Crystal & Space group & Case & Theory & Remark & Result \\
\hline
beryllia (BeO) & P6$_{3}$mc, hexagonal & (0001) intrinsic stacking fault with ...ABABCACA... stacking, under 2% compressive biaxial strain in the plane & r2SCAN & not checked against measurements & fault energy per unit area 55.0 mJ/m² \\
removal of one neutral chlorine atom from gaseous CrOCl$_{2}$⁻ to leave CrOCl⁻ & - & - & ωB97M-V//ωB97X-D3(BJ) & not checked against measurements & 0 K dissociation energy 4.66 eV \\